* ZnInPSe [R3m]: AM05 calculated E_g^dir 0.854 eV
* chalcopyrite ZnSnAs2 [I-42d], uniaxial ε_[110] = +2.4%, ε_⊥ = 0: HSE06 calculated E_g^dir 0.524 eV, strain energy E_s 5.006 meV/atom, uniaxial stress (+ tensile, − compressive) 2.658 GPa; vs measured: unstrained ZnSnAs2 (I-42d): band gap 0.73 eV
* SnO2 [Fd-3m]: GW (G0W0 from r2SCAN) calculated E_g^dir 4.022 eV; vs measured: SnO2 (rutile, P42/mnm): band gap 3.7 eV (0 K)
* Cu2GaAlS4 [I-4], +3% strain applied along the [110] axis: r2SCAN calculated E_g^dir 1.639 eV
* InSbF6 [C2/m], +1.5% strain applied along the [100] axis: HSE06 calculated E_g^dir 4.773 eV, hole conductivity effective mass (directional harmonic mean) 0.993 m₀, strain energy E_s -0.523 meV/atom, uniaxial stress (+ tensile, − compressive) 0.193 GPa
* LiYbO2 [R-3m]: PBEsol (remark: 4f levels left out) calculated E_g^dir 5.141 eV
* ordered Al0.5Ga0.5N [P3m1], -1.2% strain applied along the [0001] axis: SCAN calculated E_g^dir 3.441 eV
* Cs2LiBiCl6 [Fm-3m]: HSE06 calculated E_g^dir 4.923 eV, arithmetic mean of the Voigt and Reuss shear moduli 9.37 GPa, Young's modulus (Voigt–Reuss–Hill average) 24.28 GPa, elastic tensor component C11 28.92 GPa, elastic tensor component C12 15.26 GPa, elastic tensor component C44 11.58 GPa
* C10H7Sb3 [P-1]: PBEsol+D3 calculated E_g^dir 0.783 eV
* KPH [P1], -3% uniaxial strain along [100]: evGW0@r2SCAN calculated E_g^dir 3.846 eV
* K2PdCd2Cl8 [C2/m]: HSE06 calculated E_g^dir 3.416 eV, hole conductivity effective mass (directional harmonic mean) 1.970 m₀
* C8H6N2O2S4 [P-1]: HSE06+D3(BJ) calculated E_g^dir 1.904 eV, hole conductivity effective mass (directional harmonic mean) 0.766 m₀
* Mg2ZrSnN4 [P2/m]: r2SCANh calculated E_g^dir 2.772 eV
* HfIn2F8 [C2/m]: DD-RSH-CAM calculated E_g^dir 6.839 eV
* SrCaMg4Al4N8 [P1], +2.25% isotropic strain within the (001) plane: LDA calculated E_g^dir 2.385 eV
* C10H8Br2F2N2Pd [P-1], at 0.5 GPa: HSE06 calculated E_g^dir 3.692 eV